{"compound": "monoclinic HfPt₂Se₈Sn", "space_group": "P2/m, #10", "system": "uniaxial ε_[100] = +2.4%, ε⊥ = 0", "method": "r2SCAN+D3(BJ)", "average distance from each atom to its closest neighbor [Å]": 2.564, "minimum first-shell distance around Se [Å]": 2.522, "distance from Se to its farthest first-shell neighbor [Å]": 2.704}
{"compound": "rhombohedral CdMg₃Se₄", "space_group": "R-3m, #166", "system": "fixed Mg₃ZnSe₄ cell", "method": "PBEsol", "average distance from each atom to its closest neighbor [Å]": 2.693, "average Cd-site bond length (6 nearest neighbors) [Å]": 2.756}
{"compound": "rhombohedral CaO₆Sc₂Ti", "space_group": "R-3, #148", "system": "fixed CaSc₂HfO₆ cell", "method": "r2SCAN", "average distance from each atom to its closest neighbor [Å]": 2.070, "average Ti-site bond length (6 nearest neighbors) [Å]": 2.014}
{"compound": "Mn2RhB2", "space_group": "Cmmm", "system": "+3% shear strain between [010] and [001]", "method": "r2SCAN", "average distance from each atom to its closest neighbor [Å]": 2.049, "minimum first-shell distance around Rh [Å]": 2.253, "distance from Rh to its farthest first-shell neighbor [Å]": 2.253}
{"compound": "HfRu2Ti", "space_group": "P4/mmm", "system": "on the lattice of HfRu2In", "method": "r2SCAN", "average distance from each atom to its closest neighbor [Å]": 2.777, "average Ti-site bond length (8 nearest neighbors) [Å]": 2.777}
{"compound": "cubic CdF₆He₂Hf", "space_group": "Fm-3m, #225", "system": "fixed CdHe₂TiF₆ cell", "method": "r2SCAN", "average distance from each atom to its closest neighbor [Å]": 2.165, "average Hf-site bond length (6 nearest neighbors) [Å]": 1.962}
{"compound": "cubic Cu₃S₄Sb", "space_group": "P-43m, #215", "system": "fixed Cu₃AsS₄ cell", "method": "r2SCAN", "average distance from each atom to its closest neighbor [Å]": 2.258, "average Sb-site bond length (4 nearest neighbors) [Å]": 2.410}
{"compound": "Pb5Ge2S5Se2", "space_group": "R3m", "system": "on the lattice of Pb5Sn2S5Se2", "method": "HSE06", "average distance from each atom to its closest neighbor [Å]": 2.844, "average Ge-site bond length (6 nearest neighbors) [Å]": 2.907}
{"compound": "rhombohedral AuNSr₂", "space_group": "R-3m, #166", "system": "fixed Ca₂AuN cell", "method": "r2SCAN", "average distance from each atom to its closest neighbor [Å]": 2.628, "average Sr-site bond length (3 nearest neighbors) [Å]": 2.491}
{"compound": "tetragonal CaLuS₂", "space_group": "P4/mmm, #123", "system": "fixed CaLaS₂ cell", "method": "r2SCAN", "average distance from each atom to its closest neighbor [Å]": 2.902, "average Lu-site bond length (6 nearest neighbors) [Å]": 2.904}
{"compound": "TaRuSi", "space_group": "Cmcm", "system": "on the lattice of TaCoSi", "method": "r2SCAN", "average distance from each atom to its closest neighbor [Å]": 2.387, "average Ru-site bond length (6 nearest neighbors) [Å]": 2.362}
{"compound": "hexagonal InN₂SSc₄", "space_group": "P-6m2, #187", "system": "fixed Sc₄InC₂S cell", "method": "r2SCAN", "average distance from each atom to its closest neighbor [Å]": 2.467, "average N-site bond length (6 nearest neighbors) [Å]": 2.302}
{"compound": "trigonal GaNaS₂", "space_group": "P-3m1, #164", "system": "fixed NaAlS₂ cell", "method": "r2SCAN", "average distance from each atom to its closest neighbor [Å]": 2.544, "average Ga-site bond length (6 nearest neighbors) [Å]": 2.456}
{"compound": "tetragonal Lu₂MgOY", "space_group": "P4/mmm, #123", "system": "fixed MgYSc₂O cell", "method": "r2SCAN", "average distance from each atom to its closest neighbor [Å]": 2.473, "average Lu-site bond length (2 nearest neighbors) [Å]": 2.260}
{"compound": "tetragonal CoLaSi", "space_group": "I4₁md, #109", "system": "fixed LaPdSi cell", "method": "r2SCAN", "average distance from each atom to its closest neighbor [Å]": 2.707, "average Co-site bond length (3 nearest neighbors) [Å]": 2.459}
{"compound": "trigonal C₄HfMoSi₂", "space_group": "P3m1, #156", "system": "under biaxial strain of +2% in the (0001) plane, other dimensions fixed", "method": "r2SCAN", "average distance from each atom to its closest neighbor [Å]": 1.960, "minimum first-shell distance around Si [Å]": 1.851, "distance from Si to its farthest first-shell neighbor [Å]": 1.996}